Simulation summary

Calculations on Yb2FeS4 in Fd-3m with SOGGA11 (remark: 4f moments left out) yield a DOS near E_F (about ±0.4 eV) of 0.477 states/eV per atom, a spin polarisation in the vicinity of the Fermi level of -97.75 % and a largest atomic spin magnetic moment of 3.237 μ_B.